First-principles data

Q: What does r2SCAN meta-GGA give for the vanadium interstitial in zinc-blende Si₀.₅Ge₀.₅ (F4̄3m, No. 216) (atomically ordered alloy, global-minimum geometry for each charge state q) (remark: the spin is unsure; not checked against measurements)?
A: The relaxation volume (charge state +1, electron reservoir at the VBM) is 9.2 Å3, the relaxation volume in charge state +1 with the Fermi level at the conduction band minimum is 6.4 Å3, the (dE_f/dε_∥)_min over orientations, (001) biaxial strain, tension positive, q = +1, EF = E_VBM is -63 meV/%, the largest (most positive) strain derivative of the formation energy among defect orientations, (001) biaxial tension, charge state +1, Fermi level at the valence band maximum is -63 meV/%, the strain sensitivity of the defect formation energy under [110] uniaxial tensile stress, signed minimum over orientations (q = +1, Fermi level at VBM) is -31 meV/% and the max ∂E_form/∂ε for [110] uniaxial stress, tension positive, maximum taken over orientations, charge state q = +1, εF = VBM is -31 meV/%.

Q: What does r2SCAN+rVV10 give for rutile TiO₂ with 2 Ti replaced by Al and 1 oxygen vacancy in a supercell of 16 formula units (lowest-energy configuration found, (100) film coherently strained to RuO₂, space group P1) (remark: not checked against measurements; the rutile cell can't hold a distortion that may lower it)?
A: The average Al bond length is 1.918 Å, the smallest nearest-neighbor distance around Al is 1.879 Å, the Al effective coordination number is 5.9, the Δr_max(Al) from the ideal site is 0.07 Å, the average Ti bond length is 1.937 Å and the smallest nearest-neighbor distance around Ti is 1.754 Å.

Q: What does TASK give for Mg_In near the a-HfO₂/a-In₃GaZn₂O₈ interface (at a depth of 3.2 Å in amorphous In₃GaZn₂O₈ from interface 1) (remark: one site in one model; shallow levels aren't counted)?
A: The stable charge state at the a-In₃GaZn₂O₈ VBM is 1 e and the stable charge state at the CBM of amorphous In₃GaZn₂O₈ is -1 e.

Q: What does PBEsol on r2SCAN geometries give for Al substituting for Ru in amorphous Ru₅₀Zr₅₀ (sample mean, one value per site) (remark: not checked against measurements; a learned potential made the glass)?
A: The substitutional formation energy referenced to bulk Al and bulk Ru is -0.48 eV.

Task: estimate the PBEsol on HSE06 geometries result for Ni on Zn's site in wurtzite ZnO (P63mc) (charge +1, spin 3/2, about C3v symmetry, nucleus: Ni with 4 O at 1.86 to 1.87 Å, part of the defect and with the most spin).
Answer: Voronoi spin population of the atom 1.839 electrons

Q: What does transition-state theory on HSE06-D3(BJ)//r2SCAN+rVV10 give for the reaction Mo(CO)6 → Mo(CO)5* + CO at a full inhibitor layer of methanesulfonic acid (bound by MeSO3H + OH* → CH3SO3* + H2O; 3.4 per nm²) on amorphous SiO₂ with 4.1 OH/nm² (lateral cell area 1.45 nm², under 10 Pa of gas) (remark: not checked against measurements; one patch of a glass that a learned potential made; the slab has a lower form; with estimated vibrations)?
A: The log10 of the net rate per site in s⁻¹ at 150 °C, ignoring competing reactions is -17.5, the log10 of the net rate per site in s⁻¹ at 250 °C, ignoring competing reactions is -14.2 and the log10 of the net rate per site in s⁻¹ at 350 °C, ignoring competing reactions is -12.0.

Q: What does r2SCAN meta-GGA give for an O atom (bonded to 2 In and 1 Ga; 3.59 Å from the defect) at an O vacancy (charge 0; the missing O was bonded to 1 In and 2 Ga; nearest metals Ga at 1.6 Å, Ga at 1.7 Å, In at 2.2 Å, In at 3.3 Å and Ga at 3.5 Å) in amorphous In-Ga mixed oxide with a molar In-to-Ga ratio of 1:2 (remark: not checked against measurements; a learned potential made the glass; with the core hole its sign may differ)?
A: The initial-state O 1s binding energy relative to the average for oxygen in the defect-free film is -0.81 eV and the initial-state O 1s core-level shift (CLS) from the same atom's binding energy in the pristine structure is 0.01 eV.

Task: estimate the r2SCAN meta-GGA result for a Ga atom (bonded to 4 O; to 5 O without the defect; 2.41 Å from the defect) at an O vacancy holding one H (charge +1; as H on metal; the missing O was bonded to 2 Ga and 2 Zn; nearest metals Ga at 1.9 Å, Zn at 2.0 Å, Zn at 2.3 Å, Ga at 2.4 Å and Ga at 3.2 Å) in amorphous Ga-Zn mixed oxide with a molar Ga-to-Zn ratio of 5:1 (remark: not checked against measurements; a learned potential made the glass; without the cell's charged background, about 0.2 eV higher per unit of positive charge; with the core hole its sign may differ).
Answer: initial-state Ga 1s binding energy relative to the average for gallium in the defect-free film 0.49 eV and initial-state Ga 1s core-level shift (CLS) from the same atom's binding energy in the pristine structure 0.51 eV

Q: What does ωB97M-V//PBE0-D3(BJ) give for the gas-phase reaction Ir(acac)3 → Ir(acac)2(CH3) + CH3C(O)CHCO (acac: acetylacetonate) (remark: this method missed its lab check on main-group barriers; a bond opens before this saddle, over an unknown barrier)?
A: The ΔH‡(298 K), single step is 375.2 kJ mol⁻¹.

Task: estimate the r2SCAN+rVV10 result for COS adsorbed on bare Ge(100), with buckled dimers (p(2×2)) (coverage 0.78 per nm², intact).
Answer: shortest bond from adsorbate S to surface Ge 2.29 Å, shortest bond from adsorbate C to surface Ge 2.05 Å, largest Δr(S–C) upon adsorption 0.269 Å and largest Δr(C–O) upon adsorption 0.030 Å

Q: What does transition-state theory on optB88-vdW//r2SCAN+rVV10 give for the reaction O-H* + MoCl5 → O-MoCl4* + HCl at a full inhibitor layer of butyltrihydroxysilane (bound by Si(nBu)(OH)3 + OH* → SiC4H11O3* + H2O; 3.6 per nm²), less one molecule per cell, on amorphous Al2O3 with 7.2 OH per nm² (1.11 nm² cell, gas at 10 Pa) (remark: not checked against measurements; a product has no bond to the surface, and might desorb; an unconfirmed saddle; one patch of a glass that a learned potential made; the reference layer relaxed to a lower form; the slab has a lower form; with estimated vibrations)?
A: The log10(k_−1/s⁻¹) for the reverse step at 400 °C is 11.8.

Q: What does r2SCAN-D4/SMD//B3LYP-D4 give for the wet-etch step in which H₃PO₄ in water breaks the Si-O bond of the SiO₂ cluster model Si(OH)F₂-OSiH₃ (explicit solvation by 3 further H2O, 1 mol dm⁻³ etchant, by an associative mechanism) (remark: this method missed its lab check)?
A: The relative Gibbs energy of the pre-reactive complex (25 °C, separated reactants as zero) is 4.9 kJ mol⁻¹, the Gibbs free energy of the first transition state (Si-O bond formation) relative to the separated reactants at 25 °C is 31.5 kJ mol⁻¹, the relative Gibbs energy of intermediate 1 (adduct, 25 °C, separated reactants = 0) is 22.0 kJ mol⁻¹, the ΔG(separated reactants → adduct Int2) at 25 °C is 40.9 kJ mol⁻¹, the G_rel of the 3rd TS (Si-O bond-breaking step, T = 25 °C, zero at isolated reactants) is 44.2 kJ mol⁻¹ and the relative free energy of the product complex (PC) at 25 °C, with the sum of the isolated reactants set to zero is 31.8 kJ mol⁻¹.

Task: estimate the HSE06 hybrid DFT result for the (V_{O}–N_{O}) defect complex in monoclinic HfO₂ (charge-state-specific ground-state geometry) (remark: not checked against measurements).
Answer: relaxation volume (charge state +1, electron reservoir at the VBM) 0.6 Å3, relaxation volume in charge state +1 with the Fermi level at the conduction band minimum 0.6 Å3, sensitivity of the defect formation energy to biaxial tensile strain in the (001) plane, charge state +1, electron chemical potential at the VBM 19 meV/% and formation energy strain slope, uniaxial tension ∥ [100], q = +1, EF − E_VBM = 0 16 meV/%

Task: estimate the DFT (PBEsol) result for NbRh (P2/m, No. 10) (remark: the lattice has imaginary phonons at 295 K in one or more functionals).
Answer: length of lattice vector a 4.8315 Å, b-axis lattice constant 2.8202 Å and length of lattice vector c 6.9709 Å

Q: What does DFT-LDA give for polar orthorhombic (Pca21) Hf₀.₅Zr₀.₅O₂ with Mg on 3.12% of the cation sites and compensating vacancies on 1.56% of the O sites ((001) film, +2% biaxial strain, Zr₁₆Hf₁₅MgO₆₃ SQS cell, homogeneous polarization switching with polar and spacer layers interchanged) (remark: not checked against measurements)?
A: The ΔEsw (switching barrier) is 23.7 meV per formula unit, the ΔE between final and initial polarization states, E_final − E_initial, with dopants kept on their original sites is 13.4 meV per formula unit and the Psp (half the switching charge along c) is 47.0 μC cm⁻².

Q: What does binary-encounter-Bethe (BEB) theory on Hartree-Fock orbitals with an ωB97M-V threshold give for gaseous TeO2Cl2 (name: dichlorodioxotellurium) (remark: not checked against measurements)?
A: The Maxwellian electron-impact ionization rate coefficient at Te = 2 eV is 1.2e-16 m³/s, the Maxwellian electron-impact ionization rate coefficient at Te = 3 eV is 1.4e-15 m³/s, the Maxwellian electron-impact ionization rate coefficient at Te = 5 eV is 1.1e-14 m³/s and the Maxwellian electron-impact ionization rate coefficient at Te = 10 eV is 7e-14 m³/s.

Q: What does HSE06 hybrid DFT give for S on O's site in MgO (Fm-3m)?
A: The shortest S–O separation, defect charge +3 is 1.67 Å, the S off-site displacement, q = +3 is 0.58 Å, the shortest S–Mg separation, defect charge +1 is 2.31 Å and the S off-site displacement, q = +1 is 0.00 Å.

Task: estimate the binary-encounter-Bethe (BEB) theory on Hartree-Fock orbitals with an ωB97M-V threshold result for gaseous ZrF3(NH2) (name: amidotrifluorozirconium) (remark: not checked against measurements; Hartree-Fock's electronic state may differ from DFT's).
Answer: total electron impact ionisation cross-section at 12 eV 0.145 Å², total electron impact ionisation cross-section at 15 eV 0.449 Å², total electron impact ionisation cross-section at 20 eV 1.52 Å², total electron impact ionisation cross-section at 30 eV 4.12 Å², total electron impact ionisation cross-section at 50 eV 6.82 Å² and total electron impact ionisation cross-section at 70 eV 7.98 Å²

Q: What does rev-vdW-DF2 give for an antiparallel bilayer of H-WTe2 on H-MoTe2 in AbA BaB stacking (stacking written from the bottom layer up, anion sites capitalized, lattice mismatch fully accommodated by strain) (remark: not checked against measurements)?
A: The calculated VBM–CBM gap is 0.95 eV.

Q: What does B2GP-PLYP-D3(BJ)//ωB97X-D3(BJ) give for the gas-phase dissociative ionization e⁻ + W(O)Me2 → WMe2 + O⁺ + 2 e⁻ (remark: not checked against measurements; a ground state's spin is unsure)?
A: The thermochemical onset at 0 K is 21.51 eV.

Task: estimate the HSE06//r2SCAN+rVV10 result for the removal of one surface atom as H2O(g) on surface formed by adsorbing HCl on bare rutile SnO₂(110) at an areal density of 1.6 nm⁻² (simulation cell with a 1.29 nm² cross-section parallel to the surface) (remark: not checked against measurements; an upper bound; sensitive to the slab's thickness).
Answer: removal energy at the easiest site found, with any ligands taken from the surface 4.70 eV

Q: What does HSE06 on r2SCAN geometries give for an O atom (bonded to 2 In and 1 Zn; 3.86 Å from the defect) at interstitial H (charge -1; as a hydroxyl; nearest metals Zn at 2.3 Å, Ga at 2.5 Å, Ga at 2.5 Å, Zn at 2.6 Å and Zn at 2.8 Å) in a-In–Ga–Zn–O with cation ratio In:Ga:Zn = 2:1:2 (remark: such values missed their lab check; a learned potential made the glass; metals trap two of the electrons, and in HSE06 such forms are almost never as stable as charge +1)?
A: The oxygen-17 quadrupolar coupling C_Q is 5.01 MHz.

Task: estimate the r2SCAN+rVV10//rev-vdW-DF2 result for the conversion of adsorbed HCOOH and adsorbed fluorine into adsorbed HCOO and adsorbed HF on Ir(111) (remark: the same calculation in rev-vdW-DF2 missed its lab check; a lower minimum lies just before the saddle; the top lies below the separated reactants or products).
Answer: Ea relative to separately adsorbed reactants -0.26 eV

Task: estimate the r2SCAN on r2SCAN+rVV10 geometries result for a surface Cu atom (bonded to 9 Cu, and to Ge of the adsorbate; level with the adsorbate-free surface's top heavy atom) beside reacted Ge(OMe)4 (split into C3H9GeO3 (on Cu) and CH3O (on Cu)) on bare Cu(111) (coverage 1.14 per nm²) (remark: other products may be lower).
Answer: Bader charge on Cu in the ground state -0.09 e and final-state partial charge on Cu from Bader analysis, including the charge of the core hole 0.43 e